Calculated properties

CaPtSn [P31m, no. 157], point defect As_Sn, 1 in 9 by r2SCAN meta-GGA → lattice parameter a 7.387 Å, c-axis lattice parameter 4.157 Å, average nearest-neighbor distance at the 4-coordinate dopant site 2.777 Å, per-atom volume change ΔV/V_0 -1.250 %
TiPd7 [I4/mmm, no. 139] by r2SCAN meta-GGA → V/N 14.9 Å^3/atom